[BEEF-vdW] tetragonal LuScPd in I41/amd: net magnetic moment μ = 0.0 μ_B/atom
[GGA-PBEsol] cubic Bi3O4F in I23: net magnetic moment μ = 0.0 μ_B/atom
[PBE0] monoclinic CaHfTa2O8 in P2: net magnetic moment μ = 0.0 μ_B/atom
[r²SCAN+rVV10] orthorhombic LiAl7As6Se2 in Pmc21: net magnetic moment μ = 0.0 μ_B/atom
[r²SCAN] trigonal TiAg in P-3m1: net magnetic moment μ = 0.0 μ_B/atom
[r²SCAN] monoclinic K7Na8MoC16 in Pm (remark: the magnetic order is undecided): net magnetic moment μ = 0.0 μ_B/atom
[r²SCAN] rhombohedral Na2Ba5Mg3H18 in R-3: net magnetic moment μ = 0.0 μ_B/atom
[SCAN] orthorhombic Ba4Sb2O in Pcca: net magnetic moment μ = 0.0 μ_B/atom
[r²SCAN] orthorhombic Cs2C2O4 in Pbam: net magnetic moment μ = 0.0 μ_B/atom
[r²SCAN] hexagonal Sc6As5Se in P-6m2: net magnetic moment μ = 0.0 μ_B/atom
[r²SCAN] orthorhombic BaCaSn in Pnma: net magnetic moment μ = 0.0 μ_B/atom
[r²SCAN+U] Mn7CrSi16O40 in P1 (remark: the magnetic order is undecided): net magnetic moment μ = 0.1 μ_B/atom
[r²SCAN] hexagonal Fe3GaGe2 in P6/mmm: net magnetic moment μ = 0.0 μ_B/atom
[GGA-PBEsol] hexagonal Zr3Os3BP2 in P-62m: net magnetic moment μ = 0.0 μ_B/atom
[GGA-PBEsol] monoclinic ScTi2Ir3 in C2/m: net magnetic moment μ = 0.0 μ_B/atom
[r²SCAN] Y3Si2As in Pmmn: net magnetic moment μ = 0.0 μ_B/atom